Hg2Zn5STe6 in No. 160 | DFT (r2SCAN) (remark: without LO-TO splitting) | ω_max(Γ): 308 1/cm
Ga4NP2As in No. 8, +1.2% biaxial strain in the (001) plane | DFT (PBEsol) (remark: without LO-TO splitting) | ω_max(Γ): 550 1/cm